Calculated properties

DFT-r2SCAN run on ZrHfSi2O8 (Pm), neutral point defect V_Si (site 2 of 2), supercell size: 24 atoms, reference: pure elements (remark: doubtful: it includes the strain energy of another functional's geometry) finished: E_form = 14.62 eV
PET-OMat-S (machine-learned potential) run on Al2Ga2Sr (C2/m) (remark: without LO-TO splitting) finished: maximum zone-center phonon frequency (no LO-TO splitting) = 367 cm^-1